First-principles data

Crystal & Symmetry & Case & Method & Remark & Result \\
\hline
rhombohedral IrAlF₆ & R-3, no. 148 & - & SevenNet-0 (machine-learned potential) & - & elastic constant C44 56.96 GPa; ν (Hill average) 0.130; polycrystalline P-wave velocity 3.541 km/s; aggregate shear-wave velocity VS 2.310 km/s; ΘD (elastic) 326.3 K \\
hexagonal InSe & P6₃/mmc, no. 194 & started as wurtzite & r²SCAN+D3(BJ) & - & elastic constant C44 20.09 GPa; ΔE (vs. P63/mmc phase) 231.8 meV per atom \\
rhombohedral ordered Hg₀.₅Zn₀.₅S₀.₅Te₀.₅ & R3m, no. 160 & - & PBEsol & - & elastic constant C44 17.26 GPa; ν (Hill average) 0.334; polycrystalline P-wave velocity 3.514 km/s; aggregate shear-wave velocity VS 1.754 km/s; ΘD (elastic) 196.3 K \\
rhombohedral CoPd₂PtTe₆ & R-3, no. 148 & - & MACE-MPA-0 (machine-learned potential) & - & elastic constant C44 19.22 GPa; ν (Hill average) 0.358; polycrystalline P-wave velocity 3.323 km/s; aggregate shear-wave velocity VS 1.562 km/s; ΘD (elastic) 182.2 K \\
tetragonal W₃Ge₄ & I4/mmm, no. 139 & - & PBEsol & - & elastic constant C44 184.6 GPa; ν (Hill average) 0.207; polycrystalline P-wave velocity 5.546 km/s; aggregate shear-wave velocity VS 3.370 km/s; ΘD (elastic) 449.9 K \\
tetragonal HfCo₂Ni₂Al₃ & P-4m2, no. 115 & - & MACE-MPA-0 (machine-learned potential) & - & elastic constant C44 95.45 GPa; ν (Hill average) 0.333; polycrystalline P-wave velocity 5.694 km/s; aggregate shear-wave velocity VS 2.852 km/s; ΘD (elastic) 406.4 K \\
tetragonal Yb₂PdPtSb₂ & P-4m2, no. 115 & - & r2SCAN & - & elastic constant C44 35.61 GPa; ν (Hill average) 0.317; polycrystalline P-wave velocity 3.638 km/s; aggregate shear-wave velocity VS 1.885 km/s; ΘD (elastic) 218.8 K \\
cubic MgZrPdCd & F-43m, no. 216 & - & PBEsol & - & elastic constant C44 56.14 GPa; ν (Hill average) 0.353; polycrystalline P-wave velocity 4.552 km/s; aggregate shear-wave velocity VS 2.172 km/s; ΘD (elastic) 275.4 K \\
tetragonal ErLi₂Au₃ & P4/mmm, no. 123 & - & SevenNet-l3i5 (machine-learned potential) & not the ground state & elastic constant C44 25.25 GPa; ν (Hill average) 0.374; polycrystalline P-wave velocity 2.777 km/s; aggregate shear-wave velocity VS 1.247 km/s; ΘD (elastic) 158.1 K \\
hexagonal HfFeGe & P6₃/mmc, no. 194 & - & MACE-MPA-0 (machine-learned potential) & - & elastic constant C44 36.39 GPa; ν (Hill average) 0.358; polycrystalline P-wave velocity 4.091 km/s; aggregate shear-wave velocity VS 1.922 km/s; ΘD (elastic) 258.0 K \\
LaNi2Ga & P63/mmc & - & SevenNet-l3i5 (machine-learned potential) & - & elastic constant C44 20.96 GPa; ν (Hill average) 0.352; polycrystalline P-wave velocity 4.135 km/s; aggregate shear-wave velocity VS 1.977 km/s; ΘD (elastic) 251.0 K \\
V3MoC4 & P4/mmm & on the lattice of V3CrC4 & GFN1-xTB (tight binding) & - & elastic constant C44 80.25 GPa; ν (Hill average) 0.318; polycrystalline P-wave velocity 8.214 km/s; aggregate shear-wave velocity VS 4.245 km/s; ΘD (elastic) 700.0 K \\
rhombohedral Be₂Zn₃S₅ & R3m, no. 160 & - & PET-MAD-S 1.6+D3(BJ) (machine-learned potential) & - & elastic constant C44 38.66 GPa; ν (Hill average) 0.281; polycrystalline P-wave velocity 6.285 km/s; aggregate shear-wave velocity VS 3.467 km/s; ΘD (elastic) 445.2 K \\
HfMoSi & P-62m & - & PET-OMat-S (machine-learned potential) & - & elastic constant C44 111.8 GPa; ν (Hill average) 0.287; polycrystalline P-wave velocity 5.461 km/s; aggregate shear-wave velocity VS 2.986 km/s; ΘD (elastic) 389.0 K \\
trigonal Ti₆Sc₂N & P-3m1, no. 164 & - & PBEsol & - & elastic constant C44 56.52 GPa; ν (Hill average) 0.297; polycrystalline P-wave velocity 6.210 km/s; aggregate shear-wave velocity VS 3.334 km/s; ΘD (elastic) 434.1 K \\
rhombohedral Li₂CaPbCl₆ & R3, no. 146 & - & PET-OMAD-S (machine-learned potential) & - & elastic constant C44 12.55 GPa; ν (Hill average) 0.299; polycrystalline P-wave velocity 3.406 km/s; aggregate shear-wave velocity VS 1.825 km/s; ΘD (elastic) 212.2 K \\